DFT results

ωB97X-D3(BJ) run on gaseous Pd(allyl)(OH), name: (allyl)(hydroxo)palladium finished: shortest Pd-C distance (center to ligand) = 2.051 Å, longest Pd-C distance (center to ligand) = 2.136 Å, Pd-O distance = 1.938 Å, O-Pd-allyl angle = 159 degrees
ωB97X-D3(BJ) run on gaseous Pd(allyl)(NH2)⁺, doublet, cation of: (allyl)(amido)palladium finished: shortest Pd-C distance (center to ligand) = 2.086 Å, longest Pd-C distance (center to ligand) = 2.176 Å, Pd-N distance = 2.015 Å, N-Pd-allyl angle = 141 degrees
ωB97X-D3(BJ) run on gaseous Pd(allyl)(NH2), name: (allyl)(amido)palladium finished: shortest Pd-C distance (center to ligand) = 2.065 Å, longest Pd-C distance (center to ligand) = 2.167 Å, Pd-N distance = 1.929 Å, N-Pd-allyl angle = 163 degrees
ωB97X-D3(BJ) run on gaseous Pd(allyl)2⁻, doublet, anion of: bis(allyl)palladium (remark: the ion is at best metastable) finished: shortest Pd-C distance (center to ligand) = 2.135 Å, longest Pd-C distance (center to ligand) = 2.743 Å, allyl-Pd-allyl angle = 166 degrees